Simulation summary

monoclinic GeNTe [C2/m, monoclinic]
functional: HSE06
calculated energy gap: 0.76 eV